Simulation summary

Crystal & Symmetry & System & Method & Remark & Result \\
\hline
dititanium nitride (Ti2N) & P42/mnm & Pd-for-N substitution, element-rich limits at μi = μi(pure element) or where a vacancy formation energy reaches zero, other compounds neglected & PBEsol on r2SCAN geometries & not checked against measurements & dissolution energy of Pd from bulk Pd (Ti-rich) 2.98 eV; dissolution energy of Pd from bulk Pd (N-rich) 7.40 eV \\
rhodium silicide (RhSi) & Pnma & Cl bound to the Si vacancy, Cl adjacent to 6 Rh and 2 Si, including the cost of creating the Si vacancy, relative to gas-phase Cl2 and pure silicon & DFT (r2SCAN) & not checked against measurements & E_sol (no ZPE) 2.93 eV; ZPE-corrected solution energy 2.95 eV \\
N5 Ta4 & I4/m & Cd-for-Ta substitution & PBEsol on r2SCAN geometries & not checked against measurements & defect formation energy of dissolved Cd, chemical potentials fixed by bulk Cd and bulk Ta 5.19 eV \\
tantalum mononitride (TaN) & P-62m & Au-for-Ta substitution, lowest-energy inequivalent site, rich limits bounded by the elemental phases or spontaneous vacancy formation, competing compounds not considered & RPBE on r2SCAN geometries & not checked against measurements; may not be converged with the cell's size & dissolution energy of Au from bulk Au (Ta-rich) 4.82 eV; dissolution energy of Au from bulk Au (N-rich) 2.85 eV \\